{"formula": "Zr2Al3(110) surface", "sg": "P4/m, No. 83", "case": "film thickness 4.7 Å", "xc": "r2SCAN+D3(BJ)", "remark": "doubtful: it includes the strain energy of another functional's geometry", "surface energy σ [J/m2]": 2.33}
{"formula": "HfZr2Cu(110) surface", "sg": "P4/mmm, No. 123", "case": "film thickness 11.1 Å", "xc": "PBEsol", "surface energy σ [J/m2]": 1.86}